## Sn2PtSe5S in Cm
LAK results
remark: doubtful: it includes the strain energy of another functional's geometry
energy of mixing from Sn2PtS6 and Sn2PtSe6 in the C2/m structure: 16.94 meV/atom